DFT results

zinc-blende SiGe (F-43m), B on Ge's site next to Sb on Si's site, an ordered alloy, charge 0, atom: Sb with 1 B at 2.33 Å and 3 Ge at 2.64 Å, part of the defect / PBEsol ΔSCF on r2SCAN geometries (remark: such values missed their lab check, which had only other elements; one k-point can split like atoms by about 0.3 eV) / core-level Sb 3d binding-energy shift (relative to Sb on Si's site at charge +1) -0.26 eV
α-germanium, P–Sb defect pair (P_{Ge}–Sb_{Ge}), at the measured lattice, charge 0, atom: Sb with 3 Ge at 2.62 to 2.63 Å, part of the defect / PBEsol ΔSCF on r2SCAN geometries (remark: such values missed their lab check, which had only other elements; one k-point can split like atoms by about 0.3 eV) / core-level Sb 3d binding-energy shift (relative to Sb on Ge's site at charge +1) -0.83 eV